Formula, Symmetry, System, Functional, Remark, Energy of substitution [eV]
CaTlBr3, -, "sodium atom occupying a calcium lattice site in a sheet, 1 in 6", HSE06, -, 3.95
Ga2Al, #123, "germanium atom occupying a gallium lattice site, 1 in 36", MACE-MPA-0 (machine-learned potential), -, 0.26
Ca2Nb2O7 (calcium pyroniobate), #227, "barium atom occupying a niobium lattice site, 1 in 8", LDA, doubtful: it includes the strain energy of another functional's geometry, 7.72
Zr4CuP, P4/mcc, "S substituting for P, 1 in 4", WC, doubtful: it includes the strain energy of another functional's geometry, -0.19
Al2Ti2GeO9, #12, "sulfur atom occupying an oxygen lattice site (site 3 of 7), 1 in 18", r2SCAN+D3(BJ), -, 3.03
MnFe3Co3Pt, #99, "copper atom occupying a manganese lattice site, 1 in 4", r2SCAN, not the ground state; doubtful: it includes the strain energy of another functional's geometry, 0.52
Pd3InSn2, C2/m, "Zn substituting for In, 1 in 6", HSE06, -, 0.42
MnSe (manganese selenide), #38, "antimony atom occupying a selenium lattice site (5-fold site), 1 in 12", HSE06, doubtful: it includes the strain energy of another functional's geometry, 2.72
Al6Ge5, #167, "silicon atom occupying an aluminum lattice site, 1 in 24", PBEsol, doubtful, 0.86
skippenite (Bi2Se2Te), #166, "ruthenium atom occupying a bismuth lattice site, 1 in 14", rVV10, -, 1.42
B7P2As3Sb2, R3m, "N substituting for P (site 1 of 2), 1 in 6", r2SCAN, -, 2.61
IrNiSe4, #12, "chlorine atom occupying a selenium lattice site (next to 2 Ir and 1 Ni), 1 in 24", r2SCAN+D3(BJ), -, -0.47
Ba4HfO6, #167, "lanthanum atom occupying a barium lattice site (6-fold site), 1 in 16", r2SCAN+D3(BJ), -, -0.30
L12 TaRh3, #221, "platinum atom occupying a tantalum lattice site, 1 in 8", HSE06, -, 3.85
ZrMn6GaGe5, #187, "silicon atom occupying a germanium lattice site (site 4 of 4), 1 in 15", LDA, doubtful: it includes the strain energy of another functional's geometry, -0.23
Ga4AlPSb4, #160, "zinc atom occupying a gallium lattice site (site 3 of 4), 1 in 12", PET-OMAD-S (machine-learned potential), -, 0.44
antifluorite magnesium germanide, #225, "phosphorus atom occupying a magnesium lattice site, 1 in 16", HSE06, doubtful: it includes the strain energy of another functional's geometry, 2.48
BaSi4O9, P-6c2, "Pt substituting for Si (6-fold site), 1 in 8", r2SCAN, -, 7.36
SnSe (tin selenide), #139, "bismuth atom occupying a selenium lattice site, 1 in 18", MACE-MPA-0 (machine-learned potential), -, 1.41
LaAl3Si, I4mm, "Ge substituting for Al (5-fold site), 1 in 15", vdW-DF-cx, doubtful: it includes the strain energy of another functional's geometry, -0.19
6R-TaS2, R3m, "Cr substituting for Ta (site 1 of 2), 1 in 8", LDA, doubtful: it includes the strain energy of another functional's geometry, 1.70
PtPb2, #140, "silver atom occupying a lead lattice site, 1 in 16", SevenNet-l3i5 (machine-learned potential), -, 0.26
HfCo3Al2, #164, "zinc atom occupying a cobalt lattice site (next to 4 Al and 4 Hf), 1 in 18", r2SCAN, doubtful, 1.01
cubic indium nitride, -, "gold atom occupying an indium lattice site, 1 in 27", MACE-MPA-0 (machine-learned potential), -, 3.58
BaV3O8, #11, "lanthanum atom occupying a barium lattice site, 1 in 4", r2SCAN+rVV10, doubtful: it includes the strain energy of another functional's geometry, -0.15
W3Ru, #223, "niobium atom occupying a tungsten lattice site, 1 in 24", r2SCAN, -, -0.49
V2O5 (vanadium pentoxide), #2, "calcium atom occupying a vanadium lattice site (5-fold site), 1 in 8", rVV10, doubtful, 4.60
LuPt2Si2, P4/nmm, "Sc substituting for Lu, 1 in 8", r2SCAN+SOC, -, 0.31
Nb2WMo4, #160, "chromium atom occupying a molybdenum lattice site (next to 4 Mo and 4 Nb), 1 in 16", MACE-MPA-0 (machine-learned potential), -, 0.28
Ti2Te3, R-3, "As substituting for Te, 1 in 18", HSE06, -, 0.08
V3S4, P63/m, "Bi substituting for V, 1 in 12", rVV10, doubtful: it includes the strain energy of another functional's geometry, 4.34
PbZn3S4, P-43m, "Al substituting for Zn, 1 in 12", HSE06, doubtful: it includes the strain energy of another functional's geometry, 0.81